Simulation summary

DFT-PBEsol gives InBN2 [P3m1] an average volume per atom of 10.4 Å3/atom.